Hg<sub>2</sub>Be<sub>3</sub>Se<sub>3</sub>Te<sub>2</sub> in Cm, -1% axial strain in the [010] direction; hybrid DFT (HSE06); longest center-to-vertex distance in the Be coordination polyhedron 2.494 angstrom; average strain perpendicular to the loading direction 0.250 %